CrFeAs$_{2}$ (Pmc2$_{1}$, No. 26) by LDA => largest local magnetic moment (spin contribution) 0.000 Bohr magnetons
CuFeHf$_{2}$O$_{6}$ (R3, No. 146) by r2SCAN => largest local magnetic moment (spin contribution) 3.890 Bohr magnetons